compound; space group; case; theory; remark; result; measured
Ho2Al; Pnma; (010) surface; r2SCAN; -; surface energy 1.23 J/m2; -
PtGaS; P21/c; (22-1) surface; r2SCAN; -; surface energy 0.68 J/m2; -
TaO(AsO₄); No. 62; -; HSE06; -; net moment 0.00 μB/atom; -
MgFeP₂O₇; No. 2; -; PBEsol, on the structure from r2SCAN+U; -; electronic permittivity in PBEsol 3.43; -
BaCa₂SbN (11-22) surface; No. 194; -; r2SCAN; may be polar; surface energy 0.87 J/m2; -
LiBC; P63/mmc; -; HSE06; -; volume 7.5 Å³/atom; -
HfTeS; No. 10; temperature: 600; Boltzmann equation in PET-MAD, on a structure that the potential relaxed and DFT didn't; "without scattering by electrons; metallic, and in good metals electrons carry most of the heat; the lattice part leaves out scattering by electrons, so may be too high"; "mean lattice thermal conductivity at 600 K by the Boltzmann equation in a learned potential 2.14 W/(m K); lattice thermal conductivity in its best direction at 600 K by the Boltzmann equation in a learned potential 3.37 W/(m K); lattice thermal conductivity in its worst direction at 600 K by the Boltzmann equation in a learned potential 0.26 W/(m K); ratio of the best direction's lattice thermal conductivity to the worst's at 600 K by the Boltzmann equation in a learned potential 13.21; mean lattice thermal conductivity with one isotope of each element at 600 K by the Boltzmann equation in a learned potential 2.15 W/(m K); lattice thermal conductivity along a at 600 K by the Boltzmann equation in a learned potential 0.27 W/(m K)"; -
CuZnS2; I-42d; (211) surface; r2SCAN; -; surface energy 0.61 J/m2; -
Mg2PbN; R-3m; -; r2SCAN; -; theoretical band gap 0.00 eV; -
LiCu4B10C10N10I5; P1; gap: HSE06, wavelength: 589, thickness: 500; r2SCAN with spin-orbit coupling, by independent particles and with the shift to HSE06's gap; -; "spread of the onset of absorption between polarisations with spin-orbit coupling 2.29 eV; limiting solar efficiency of a film 500 nm thick with spin-orbit coupling 25.5 %; electronic permittivity by independent particles with spin-orbit coupling 6.84"; -
KAg3Au2; Cmmm; -; r2SCAN; -; energy of formation -0.14 eV/atom; -
Na₂Ca₃Br₆Cl₂; No. 166; -; the Bethe-Salpeter equation (on r2SCAN's bands); -; "binding energy of the lowest singlet exciton by the Bethe-Salpeter equation 1.391 eV; height of the lowest singlet exciton above the lowest triplet 58.4 meV; best-polarised oscillator strength of the first bright exciton 0.2 per nm³; total oscillator strength of the first bright exciton 0.11 per nm³; separation of the lowest singlet from the first that isn't dark 26 meV; height of the first bright exciton above the lowest singlet 120 meV"; -
Th₃As₄; No. 62; -; HSE06; -; net moment 0.00 μB/atom; -
ziesite (copper divanadate); -; -; HSE06, on the structure from r2SCAN+U, of the electrons alone, at long wavelengths; -; "birefringence 0.200; refractive index 2.022"; refractive index 2.055 (β, at 589 nm)
ordered In₀.₂₅Ga₀.₂₅Al₀.₅Sb; No. 111; -; r2SCAN+rVV10; -; volume 30.3 Å³/atom; -
ordered In₀.₂₅Al₀.₇₅As (102) surface; No. 121; -; r2SCAN; -; surface energy 0.78 J/m2; -